First-principles data

With SCAN, we obtain for PbB2Se2S2 in C2 (remark: doubtful) a mean electron effective mass of 0.88 m_e.
Calculations on Ti<sub>3</sub>SiN<sub>2</sub> in P6<sub>3</sub>/mmc with PET-MAD-S 1.6 (machine-learned potential) yield a shear modulus (Hill average) of 122.3 GPa, a Young's modulus (Hill average) of 302.7 GPa, an elastic constant C11 of 316.8 GPa, an elastic constant C12 of 91.90 GPa, an elastic constant C13 of 145.9 GPa and an elastic constant C33 of 338.3 GPa.
Calculations on ordered Cd<sub>0.6</sub>Hg<sub>0.4</sub>Se in I-4m2 (+2% strain applied along the [100] axis) with MS1 yield a volume of 29.5 Å³/atom.
With DFT (PBEsol), we obtain for AlPdNiIn intermetallic in F-43m a volume of 14.6 Å³/atom.